Computed values

When a neutral Cu monovacancy (V_Cu) in Cu2S (P4_32_12) (Cu-rich) is calculated with DFT-r2SCAN, the unrelaxed formation energy is 0.32 eV.